Computed values

BaPd<sub>2</sub>GaSn in P4/nmm
functional: DFT (r2SCAN)
interband contribution to ε<sub>2</sub> at 3 eV: 5.1
interband contribution to ε<sub>2</sub> at 5 eV: 7.1

ordered SrIr<sub>2</sub>Sn<sub>1.5</sub>Ge<sub>0.5</sub> in P-4m2
functional: DFT (r2SCAN)
interband contribution to ε<sub>2</sub> at 0.5 eV: 67
interband contribution to ε<sub>2</sub> at 0.75 eV: 42
interband contribution to ε<sub>2</sub> at 1 eV: 39
interband contribution to ε<sub>2</sub> at 1.25 eV: 31
interband contribution to ε<sub>2</sub> at 1.5 eV: 22
interband contribution to ε<sub>2</sub> at 2 eV: 15

AgAu<sub>4</sub>In in C2/m
functional: DFT (r2SCAN)
interband contribution to ε<sub>2</sub> at 3 eV: 6.9
interband contribution to ε<sub>2</sub> at 5 eV: 4.4

Fe5Ni2Ir in I4/mmm
functional: DFT (r2SCAN)
interband contribution to ε<sub>2</sub> at 0.5 eV: 64
interband contribution to ε<sub>2</sub> at 0.75 eV: 55
interband contribution to ε<sub>2</sub> at 1 eV: 40
interband contribution to ε<sub>2</sub> at 1.25 eV: 27
interband contribution to ε<sub>2</sub> at 1.5 eV: 22
interband contribution to ε<sub>2</sub> at 2 eV: 21

Pd<sub>5</sub>PtCu<sub>2</sub> in Pbam
functional: DFT (r2SCAN)
interband contribution to ε<sub>2</sub> at 0.5 eV: 88
interband contribution to ε<sub>2</sub> at 0.75 eV: 51
interband contribution to ε<sub>2</sub> at 1 eV: 34
interband contribution to ε<sub>2</sub> at 1.25 eV: 30
interband contribution to ε<sub>2</sub> at 1.5 eV: 26
interband contribution to ε<sub>2</sub> at 2 eV: 18

LaYInGa in F-43m
functional: DFT (r2SCAN)
interband contribution to ε<sub>2</sub> at 0.5 eV: 7.3
interband contribution to ε<sub>2</sub> at 0.75 eV: 21
interband contribution to ε<sub>2</sub> at 1 eV: 30
interband contribution to ε<sub>2</sub> at 1.25 eV: 54
interband contribution to ε<sub>2</sub> at 1.5 eV: 39
interband contribution to ε<sub>2</sub> at 2 eV: 25

CaSbAs in Cmcm
functional: r2SCAN+rVV10
interband contribution to ε<sub>2</sub> at 3 eV: 8.0
interband contribution to ε<sub>2</sub> at 5 eV: 8.8

Sc<sub>2</sub>CoGe<sub>3</sub> in Cm
functional: DFT (r2SCAN)
interband contribution to ε<sub>2</sub> at 3 eV: 15
interband contribution to ε<sub>2</sub> at 5 eV: 11

GdRu<sub>2</sub>SiC in Cmcm
functional: DFT (r2SCAN)
interband contribution to ε<sub>2</sub> at 0.5 eV: 64
interband contribution to ε<sub>2</sub> at 0.75 eV: 35
interband contribution to ε<sub>2</sub> at 1 eV: 26
interband contribution to ε<sub>2</sub> at 1.25 eV: 23
interband contribution to ε<sub>2</sub> at 1.5 eV: 20
interband contribution to ε<sub>2</sub> at 2 eV: 19

Hf<sub>2</sub>RuRh in Fm-3m
functional: DFT (r2SCAN)
interband contribution to ε<sub>2</sub> at 0.5 eV: 67
interband contribution to ε<sub>2</sub> at 0.75 eV: 29
interband contribution to ε<sub>2</sub> at 1 eV: 15
interband contribution to ε<sub>2</sub> at 1.25 eV: 15
interband contribution to ε<sub>2</sub> at 1.5 eV: 14
interband contribution to ε<sub>2</sub> at 2 eV: 12

CaPd<sub>6</sub>Ga<sub>12</sub> in R-3m
functional: DFT (r2SCAN)
interband contribution to ε<sub>2</sub> at 0.5 eV: 76
interband contribution to ε<sub>2</sub> at 0.75 eV: 56
interband contribution to ε<sub>2</sub> at 1 eV: 57
interband contribution to ε<sub>2</sub> at 1.25 eV: 46
interband contribution to ε<sub>2</sub> at 1.5 eV: 36
interband contribution to ε<sub>2</sub> at 2 eV: 31

La<sub>2</sub>PtZn<sub>7</sub> in P-4m2
functional: DFT (r2SCAN)
interband contribution to ε<sub>2</sub> at 3 eV: 6.7
interband contribution to ε<sub>2</sub> at 5 eV: 7.7

ScZrPd<sub>2</sub> in P4/mmm
functional: DFT (r2SCAN)
interband contribution to ε<sub>2</sub> at 3 eV: 5.1
interband contribution to ε<sub>2</sub> at 5 eV: 13

YCu<sub>2</sub>P<sub>2</sub> in P-3m1
functional: DFT (r2SCAN)
interband contribution to ε<sub>2</sub> at 3 eV: 8.0
interband contribution to ε<sub>2</sub> at 5 eV: 8.8

La<sub>4</sub>Pt<sub>2</sub>Ga<sub>5</sub> in P2/m
functional: DFT (r2SCAN)
interband contribution to ε<sub>2</sub> at 3 eV: 10
interband contribution to ε<sub>2</sub> at 5 eV: 7.6

K<sub>3</sub>Ag<sub>2</sub>MgF<sub>9</sub> in P4/mmm
functional: DFT (r2SCAN)
interband contribution to ε<sub>2</sub> at 0.5 eV: 12
interband contribution to ε<sub>2</sub> at 0.75 eV: 7.7
interband contribution to ε<sub>2</sub> at 1 eV: 4.0
interband contribution to ε<sub>2</sub> at 1.25 eV: 2.1
interband contribution to ε<sub>2</sub> at 1.5 eV: 2.1
interband contribution to ε<sub>2</sub> at 2 eV: 0.45